Computed values

Task: estimate the rVV10 result for PuRu2 [Fd-3m] (remark: doubtful).
Answer: DOS within ~0.4 eV of E$_F$ 2.179 states/eV per atom, DOS spin polarization near E$_F$ 60.72 % and highest spin moment of any atom 4.622 μ_B

Q: What does HSE06 give for In incorporated on the Sn sublattice (In$_\text{Sn}$) in SnCdPSb [I2$_1$2$_1$2$_1$, orthorhombic] (1-in-8 replacement)?
A: The calculated ε(lowest unoccupied) − ε(highest occupied) is 0.000 eV.